compound & symmetry & case & expt. & method & result \\
\hline
InSbSe$_{2}$Te & - & nanosheet, untwisted bilayer, Te over deeper-lying Se & - & PBE+D3(BJ) & lattice constant a 4.066 Å; average nearest-neighbor distance 2.845 Å; thickness t measured between outermost atomic centres 16.22 Å; spacing d between monolayer centers in the bilayer 9.507 Å \\
Ga$_{2}$SeS & - & nanosheet, bilayer, one layer rotated by 180°, S at the hollow site & - & PBE+D3(BJ) & lattice constant a 3.682 Å; average nearest-neighbor distance 2.410 Å; thickness t measured between outermost atomic centres 12.51 Å; spacing d between monolayer centers in the bilayer 7.787 Å \\
TiWCo4 & F-43m & - & - & DFT (PBE) & lattice constant a 6.619 Å; ρ 10.71 g/cm³; average nearest-neighbor distance 2.471 Å; mean nearest-neighbour (NN) distance of cobalt for a coordination number of 6 2.340 Å \\
In4Sb3P & P-43m & - & - & r2SCAN meta-GGA & lattice constant a 6.392 Å; ρ 5.439 g/cm³; average nearest-neighbor distance 2.698 Å; mean nearest-neighbour (NN) distance of indium for a coordination number of 4 2.770 Å \\
TaS$_{2}$ & - & nanosheet, 2L, parallel, top-layer S over bottom-layer Ta & - & PBE+D3(BJ) & lattice constant a 3.305 Å; average nearest-neighbor distance 2.469 Å; thickness t measured between outermost atomic centres 9.120 Å; spacing d between monolayer centers in the bilayer 5.980 Å \\
WSTe & - & nanosheet, bilayer, one layer rotated by 180°, S directly above W & - & r2SCAN+D3(BJ) & lattice constant a 3.346 Å; average nearest-neighbor distance 2.523 Å; thickness t measured between outermost atomic centres 10.03 Å; spacing d between monolayer centers in the bilayer 6.660 Å \\
GaSe & - & nanosheet, bilayer, one layer rotated by 180°, Se directly above Se & - & PBE+D3(BJ) & lattice constant a 3.767 Å; average nearest-neighbor distance 2.461 Å; thickness t measured between outermost atomic centres 13.41 Å; spacing d between monolayer centers in the bilayer 8.594 Å \\
GaAlAsSb & R3m, no. 160 & - & - & DFT (PBEsol) & lattice constant a 4.168 Å; cell parameter along the c axis 20.46 Å; ρ 4.747 g/cm³; average nearest-neighbor distance 2.506 Å; mean nearest-neighbour (NN) distance of aluminum for a coordination number of 4 2.553 Å \\
GeSb2STe3 & - & sheet & - & rev-vdW-DF2 & lattice constant a 4.147 Å; average nearest-neighbor distance 2.909 Å; thickness t measured between outermost atomic centres 10.70 Å \\
Al & Fm-3m & - & a = 4.05 Å (fcc, 298 K, X-ray diffraction), density = 2.7 g/cm³ (cast) & DFT (PBE) & lattice constant a 4.039 Å; ρ 2.719 g/cm³; average nearest-neighbor distance 2.856 Å; mean nearest-neighbour (NN) distance of aluminum for a coordination number of 12 2.856 Å \\
SiC & P$\bar{6}$m2, no. 187 & - & SiC (2H wurtzite, P63mc): density = 3.2 g/cm³ (single crystal, X-ray density, X-ray diffraction) & rev-vdW-DF2 & lattice constant a 3.099 Å; cell parameter along the c axis 6.634 Å; ρ 2.413 g/cm³; average nearest-neighbor distance 1.789 Å; mean nearest-neighbour (NN) distance of silicon for a coordination number of 3 1.789 Å \\
CdCl2 & - & sheet, two layers, parallel, Cl over Cd & - & PBE+D3(BJ) & lattice constant a 3.850 Å; average nearest-neighbor distance 2.653 Å; thickness t measured between outermost atomic centres 8.798 Å; spacing d between monolayer centers in the bilayer 5.893 Å \\
AgCuIn2Se4 & I-4 & - & - & DFT (PBE) & lattice constant a 6.003 Å; cell parameter along the c axis 12.02 Å; ρ 5.497 g/cm³; average nearest-neighbor distance 2.526 Å; mean nearest-neighbour (NN) distance of selenium for a coordination number of 4 2.603 Å \\
CoO$_{2}$ & - & nanosheet, bilayer, one layer rotated by 180°, O directly above O & - & PBE+D3(BJ) & lattice constant a 2.806 Å; average nearest-neighbor distance 1.871 Å; thickness t measured between outermost atomic centres 6.621 Å; spacing d between monolayer centers in the bilayer 4.745 Å \\
ZrTiGe2 & Pmma & - & - & DFT (PBEsol) & lattice constant a 7.611 Å; lattice parameter b 3.812 Å; cell parameter along the c axis 4.720 Å; ρ 6.896 g/cm³; average nearest-neighbor distance 2.695 Å; mean nearest-neighbour (NN) distance of zirconium for a coordination number of 12 2.920 Å \\
BiSbSe2Te & - & sheet & - & PBE+D3(BJ) & lattice constant a 4.142 Å; average nearest-neighbor distance 2.899 Å; thickness t measured between outermost atomic centres 7.256 Å \\
Bi2SSe2 & - & sheet, two layers, parallel, Se over Bi & - & PBE+D3(BJ) & lattice constant a 4.074 Å; average nearest-neighbor distance 2.873 Å; thickness t measured between outermost atomic centres 16.54 Å; spacing d between monolayer centers in the bilayer 9.695 Å \\
GaS & - & nanosheet, bilayer, 0° twist, S atop S & - & r2SCAN+D3(BJ) & lattice constant a 3.573 Å; average nearest-neighbor distance 2.326 Å; thickness t measured between outermost atomic centres 13.00 Å; spacing d between monolayer centers in the bilayer 8.414 Å \\
ZrSSe & - & nanosheet, 2L, parallel, top-layer S over bottom-layer Zr & - & PBE+D3(BJ) & lattice constant a 3.691 Å; average nearest-neighbor distance 2.598 Å; thickness t measured between outermost atomic centres 9.113 Å; spacing d between monolayer centers in the bilayer 6.064 Å \\
Au & I4/mmm, no. 139 & - & Au (fc cubic, Fm-3m): density = 19.3 g/cm³ (293 K) & DFT (PBEsol) & lattice constant a 3.455 Å; cell parameter along the c axis 2.874 Å; ρ 19.07 g/cm³; average nearest-neighbor distance 2.834 Å; mean nearest-neighbour (NN) distance of gold for a coordination number of 10 2.842 Å \\
CdZnO$_{2}$ & P3m1, no. 156 & - & - & DFT (PBEsol) & lattice constant a 3.380 Å; cell parameter along the c axis 5.636 Å; ρ 6.248 g/cm³; average nearest-neighbor distance 2.018 Å; mean nearest-neighbour (NN) distance of cadmium for a coordination number of 4 2.170 Å \\
InGaS$_{2}$ & - & nanosheet, 2L, parallel, top-layer S over bottom-layer Ga & - & PBE+D3(BJ) & lattice constant a 3.727 Å; average nearest-neighbor distance 2.447 Å; thickness t measured between outermost atomic centres 12.87 Å; spacing d between monolayer centers in the bilayer 7.921 Å \\
InGaTe$_{2}$ & - & nanosheet & - & PBE+D3(BJ) & lattice constant a 4.178 Å; average nearest-neighbor distance 2.691 Å; thickness t measured between outermost atomic centres 5.326 Å \\
Cd2PCl & - & sheet, two layers, turned 180°, Cd over Cl & - & PBE+D3(BJ) & lattice constant a 4.307 Å; average nearest-neighbor distance 2.547 Å; thickness t measured between outermost atomic centres 10.73 Å; spacing d between monolayer centers in the bilayer 6.926 Å \\
GeSc$_{2}$Se$_{2}$Te$_{2}$ & - & nanosheet & - & rev-vdW-DF2 & lattice constant a 3.964 Å; average nearest-neighbor distance 2.720 Å; thickness t measured between outermost atomic centres 10.85 Å \\
PbGeSe2Te & - & sheet, two layers, turned 180°, Se over Se & - & rVV10 & lattice constant a 4.235 Å; average nearest-neighbor distance 2.789 Å; thickness t measured between outermost atomic centres 16.69 Å; spacing d between monolayer centers in the bilayer 9.605 Å \\
MoTe2 & - & sheet, two layers, turned 180°, Te over a hollow & - & rev-vdW-DF2 & lattice constant a 3.550 Å; average nearest-neighbor distance 2.738 Å; thickness t measured between outermost atomic centres 10.86 Å; spacing d between monolayer centers in the bilayer 7.232 Å \\
InSe & - & sheet, two layers, parallel, Se over a hollow & - & PBE+D3(BJ) & lattice constant a 4.032 Å; average nearest-neighbor distance 2.662 Å; thickness t measured between outermost atomic centres 13.71 Å; spacing d between monolayer centers in the bilayer 8.326 Å \\
Pt$_{2}$STe & - & nanosheet & - & PBE+D3(BJ) & lattice constant a 3.742 Å; average nearest-neighbor distance 2.464 Å; thickness t measured between outermost atomic centres 3.960 Å \\
PtTe$_{2}$ & - & nanosheet, bilayer, one layer rotated by 180°, Te directly above Te & - & PBE+D3(BJ) & lattice constant a 3.972 Å; average nearest-neighbor distance 2.690 Å; thickness t measured between outermost atomic centres 9.531 Å; spacing d between monolayer centers in the bilayer 6.716 Å \\
InGaSeTe & - & sheet, two layers, turned 180°, Se over In & - & PBE+D3(BJ) & lattice constant a 4.039 Å; average nearest-neighbor distance 2.639 Å; thickness t measured between outermost atomic centres 13.65 Å; spacing d between monolayer centers in the bilayer 8.411 Å \\
face-centered cubic Ir & - & - & a = 3.839 Å (fcc, 293 K), density = 22.5 g/cm³ (cubic) & DFT (PBE) & lattice constant a 3.873 Å; ρ 21.97 g/cm³; average nearest-neighbor distance 2.739 Å; mean nearest-neighbour (NN) distance of iridium for a coordination number of 12 2.739 Å \\